Calculated properties

We ran r²SCAN+rVV10 on a neutral Cl vacancy in double perovskite Cs2NaFeCl6 (Fm-3m) (30-atom cell, from the pure elements) (remark: doubtful: it includes the strain energy of another functional's geometry) and found that its ΔEf is 1.97 eV.
When a neutral Zr vacancy defect (Vac_{Zr}) (site 1 of 2) in Zr4N5 (C2/m) (27-atom supercell, N-rich conditions) is calculated with SevenNet-l3i5 (machine-learned potential), the ΔEf is 2.29 eV.
When a neutral Ge vacancy defect (Vac_{Ge}) (site 4 of 4) in Ge2Si (C2) (24-atom supercell, Si-rich conditions) is calculated with r2SCAN, the ΔEf is 3.02 eV.
We ran r2SCAN on a neutral Ta vacancy defect (Vac_{Ta}) in ZrTaIr6 (P4/mmm) (32-atom supercell, referenced to the pure elements) and found that its ΔEf is 5.97 eV.
When neutral interstitial Se (Se_{i}) in Ga2Se3 (C2/m) (30-atom supercell, Ga-rich conditions) is calculated with HSE06+D3(BJ) (remark: doubtful: it includes the strain energy of another functional's geometry), the ΔEf is 1.77 eV.
When a neutral As vacancy defect (Vac_{As}) (site 2 of 4) in Ga6NPAs4 (Cm) (36-atom supercell, referenced to the pure elements) is calculated with r2SCAN, the ΔEf is 2.81 eV.
We ran r2SCAN on a neutral Fe-on-Nb antisite defect (Fe_{Nb}) in NbFeNiGa (I-4m2) (32-atom supercell, referenced to the pure elements) (remark: doubtful: the cells may be in different spin or electronic states, so their differences needn't come from the stated change) and found that its ΔEf is -0.02 eV.
We ran PET-OMat-S (machine-learned potential) on a neutral Ta vacancy in TaRu2Rh (P4/mmm) (32-atom cell, from the pure elements) and found that its ΔEf is 4.41 eV.
When a neutral Ba vacancy defect (Vac_{Ba}) in Ba2Au3AgGa4 (P-4m2) (30-atom supercell, referenced to the pure elements) is calculated with MACE-MPA-0 (machine-learned potential), the ΔEf is 2.79 eV.
We ran r2SCAN on neutral interstitial Hf (Hf_{i}) in Cs2HfBrI5 (I4mm) (36-atom supercell, referenced to the pure elements) and found that its ΔEf is 3.54 eV.
We ran r²SCAN+SOC on a neutral H interstitial in Ru3Sn2S2 (R-3m) (28-atom cell, from the pure elements) (remark: doubtful: it includes the strain energy of another functional's geometry) and found that its ΔEf is 0.01 eV.
When a neutral Cd vacancy defect (Vac_{Cd}) (site 2 of 2) in Ba2Cd2Sb3 (C2/m) (28-atom supercell, referenced to the pure elements) is calculated with PET-OMat-S (machine-learned potential), the ΔEf is 1.26 eV.
We ran PBEsol on a neutral Cu vacancy defect (Vac_{Cu}) (next to 4 Ag and 8 Cu) in IrAgCu6 (P4/mmm) (32-atom supercell, referenced to the pure elements) and found that its ΔEf is 0.93 eV.
We ran HSE06 on a neutral Ca vacancy in Ca2ScPt4Si3 (C222) (30-atom cell, from the pure elements) (remark: doubtful: it includes the strain energy of another functional's geometry) and found that its ΔEf is 3.12 eV.
We ran r²SCAN+D3(BJ)-ATM on a neutral Si vacancy defect (Vac_{Si}) (site 1 of 4) in ordered Sr1.25Ca0.75Si (Pm) (24-atom supercell, referenced to the pure elements) and found that its ΔEf is 2.95 eV.
When a neutral Se vacancy defect (Vac_{Se}) (site 2 of 8) in ordered Mg0.5Zn0.5Se (Cm) (32-atom supercell, referenced to the pure elements) is calculated with LDA (remark: doubtful: it includes the strain energy of another functional's geometry), the ΔEf is 3.85 eV.